DFT results

r2SCAN meta-GGA gives tetragonal Pt48B25N20 (P-4, tetragonal) (remark: the magnetic order is undecided) a highest magnetic moment on any atom of 0.30 Bohr magnetons, a magnetic polarization J of 0.10 T and an absolute DOS spin polarization at EF of 11 %.

r2SCAN meta-GGA predicts that rhombohedral Mn3CoNi2 (R32, rhombohedral) has a highest magnetic moment on any atom of 3.55 Bohr magnetons, a magnetic polarization J of 0.97 T, an absolute DOS spin polarization at EF of 38 % and a lowest energy among non-FM spin configurations, referenced to FM of -54 meV per magnetic atom.

r2SCAN+U predicts that orthorhombic NiAl5O6(OH)6 (Pmn2_1, orthorhombic) (remark: the magnetic order is undecided) has a highest magnetic moment on any atom of 0.99 Bohr magnetons, a magnetic polarization J of 0.07 T and a lowest energy among non-FM spin configurations, referenced to FM of 0.0 meV per magnetic atom.

r2SCAN+rVV10 gives monoclinic VSCl (P2_1/m, monoclinic) (remark: the magnetic order is undecided) a highest magnetic moment on any atom of 1.72 Bohr magnetons, a magnetic polarization J of 0.39 T and a lowest energy among non-FM spin configurations, referenced to FM of 0.0 meV per magnetic atom.

r2SCAN meta-GGA predicts that Mn11Pb2As6 (P-3m1) has a highest magnetic moment on any atom of 4.30 Bohr magnetons, a magnetic polarization J of 0.00 T, an absolute DOS spin polarization at EF of 0.00 % and a lowest energy among non-FM spin configurations, referenced to FM of -207 meV per magnetic atom.

r2SCAN meta-GGA gives tetragonal CuHgO2 (I4_1/a, tetragonal) a highest magnetic moment on any atom of 0.59 Bohr magnetons, a magnetic polarization J of 0.00 T and a lowest energy among non-FM spin configurations, referenced to FM of -34 meV per magnetic atom.

r2SCAN meta-GGA predicts that MnPdGe2 (P21/c) (remark: the magnetic order is undecided) has a highest magnetic moment on any atom of 3.19 Bohr magnetons, a magnetic polarization J of 0.00 T, an absolute DOS spin polarization at EF of 0.00 % and a lowest energy among non-FM spin configurations, referenced to FM of -2 meV per magnetic atom.

r2SCAN+rVV10 predicts that monoclinic CoAu2Mo2Te5 (P2_1/m, monoclinic) has a highest magnetic moment on any atom of 2.12 Bohr magnetons, a magnetic polarization J of 0.05 T, an absolute DOS spin polarization at EF of 21 % and a lowest energy among non-FM spin configurations, referenced to FM of 67 meV per magnetic atom.